AgKIn2O2 in Cm, monoclinic; r2SCAN; average nearest-neighbor distance at the 3-coordinate Ag site 2.840 Å